First-principles data

We ran v2-sregTM on the (11-20) face of Ti3CrN4 (R-3m, #166) (7.4 Å thick film) and found that its average DOS within approximately ±0.2 eV of the Fermi level is 0.438 states/eV per atom, its spin polarisation in the vicinity of the Fermi level is -5.91 % and its maximum spin magnetic moment on a single atom is 2.243 μ_B.
When the (010) face of Nb4Ni (Fmmm, #69) (8.6 Å thick film) is calculated with SOGGA, the average DOS within approximately ±0.2 eV of the Fermi level is 1.138 states/eV per atom.
When UBiTe (P4/nmm) is calculated with r²SCAN, the average DOS within approximately ±0.2 eV of the Fermi level is 0.783 states/eV per atom, the spin polarisation in the vicinity of the Fermi level is 75.19 % and the maximum spin magnetic moment on a single atom is 2.683 μ_B.
We ran vdW-DF-cx on the (001) face of AgS2 (Pa-3, #205) (6.1 Å thick film) and found that its average DOS within approximately ±0.2 eV of the Fermi level is 0.811 states/eV per atom.
When the (10-10) face of NiWP2 (P6_3/mmc, #194) (11.5 Å thick film) is calculated with GGA-PBEsol, the average DOS within approximately ±0.2 eV of the Fermi level is 0.430 states/eV per atom.
When the (110) face of Ti2WRu (P4/mmm, #123) (8.7 Å thick film) is calculated with r²SCAN, the average DOS within approximately ±0.2 eV of the Fermi level is 1.176 states/eV per atom.
When the (111) face of L12 TaRh3 (Pm-3m, #221) (8.9 Å thick film) is calculated with r²SCAN, the average DOS within approximately ±0.2 eV of the Fermi level is 0.973 states/eV per atom.
When the (100) surface of PuMn2Si2 (I4/mmm) (7.6 Å film) is calculated with r²SCAN, the average DOS within approximately ±0.2 eV of the Fermi level is 0.851 states/eV per atom, the spin polarisation in the vicinity of the Fermi level is 40.40 % and the maximum spin magnetic moment on a single atom is 5.162 μ_B.